compound & system & theory & remark & E$_{rxn}$ [eV] \\
\hline
otherwise clean germanium (001)-(2×1) surface & reaction CH3* → CH2* + H* (decomposition of an adsorbed fragment; the group's H moves to a surface Ge atom that is three or more bonds from its site) at the two atoms of one dimer (Ge-CH3 and Ge-H), 2.56 nm² surface cell & HSE06-D3(BJ)//r2SCAN+rVV10 & not checked against measurements; other bonds change too & 1.02 \\